Crystal  Symmetry  Case  Functional  Mean density of states in a window of roughly ±0.2 eV centred on EF [states/eV per atom]
Al2 Co1 Ni1  Pmma, #51  (100) surface plane, 8.1 Å slab  DFT (PBE)  0.470